rhombohedral TlBiTeSe (space group R3m) by HSE06+D3 -> net magnetic moment μ 0.0 Bohr magnetons per atom
orthorhombic K2GaAlO4 (space group Pbca) by r²SCAN -> net magnetic moment μ 0.0 Bohr magnetons per atom
monoclinic SrBe2B (space group C2/m) by r²SCAN+rVV10 -> net magnetic moment μ 0.0 Bohr magnetons per atom
monoclinic Cs2Cd2Te3 (space group C2/c) by r²SCAN -> net magnetic moment μ 0.0 Bohr magnetons per atom
triclinic Mg4Zr13O30 (space group P1) by r²SCAN -> net magnetic moment μ 0.0 Bohr magnetons per atom
rhombohedral AgMnSe2 (space group R3m) by r²SCAN -> net magnetic moment μ 1.0 Bohr magnetons per atom
orthorhombic CrFeAl4 (space group Cmmm) by revTPSS (remark: the magnetic order is undecided) -> net magnetic moment μ 0.3 Bohr magnetons per atom
WSiO5 (space group Cc) by r²SCAN+U -> net magnetic moment μ 0.0 Bohr magnetons per atom